Simulation summary

| compound | system | functional | remark | result |
|---|---|---|---|---|
| Al_Ga accompanied by added F near the interface of an a-SiO$_2$ layer on a-InGaZnO$_4$ (model #2) | distance from interface 1 into the amorphous InGaZnO$_4$: 6.4 Å | HSE06 | one site in one model; the passivant doesn't stay bonded at the defect; includes a wider rearrangement of the stack; involves a charge at which the stack's own anions bond to each other; this method missed its lab check | transition level above valence band of amorphous InGaZnO4 (+2/-1) 1.36 eV |
| Zn on Al's site near the interface of amorphous Al2O3 on amorphous InGaZnO4 | 1.3 Å into the amorphous Al2O3 from interface 2, at a site bonded to 4 O | r2SCAN | one site in one model; the glass itself may hold the carrier; the same calculation in HSE06 missed its lab check | transition level above valence band of amorphous InGaZnO4 (0/-1) 0.43 eV |
| interstitial O near the interface of amorphous HfO2 on amorphous InGaZnO4 | 4.5 Å into the amorphous InGaZnO4 from interface 2, bonded to 2 O at charge +2, bonded to 1 In + 2 Zn at charge -2 | TASK | one site in one model; the glass itself may hold the carrier; not converged with the cell's size; the same calculation in HSE06 missed its lab check | transition level above valence band of amorphous InGaZnO4 (+1/0) 0.63 eV |